When an aluminum dopant on a zirconium site next to a nitrogen dopant on an oxygen site in monoclinic zirconia (P21/c) (charge +2, on the O site with 3 Zr at 2.05 to 2.16 Å, atom: Zr with 6 O at 2.03 to 2.25 Å and 1 N at 2.45 Å, 2.2 Å from the defect) is calculated with r2SCAN ΔSCF (remark: such values missed their lab check, which had only other elements), the core-level Zr 3d binding-energy shift (relative to the perfect crystal) is 0.28 eV, the initial-state part of the Zr 3d shift (relative to the perfect crystal) is 0.38 eV and the final-state (screening) part of the Zr 3d shift (relative to the perfect crystal) is -0.10 eV.